First-principles data

## Hf2 V1 W1 (Fm-3m), lattice parameters set to Nb2VW values
DFT-r2SCAN results
calculated band gap Eg: 0.00 eV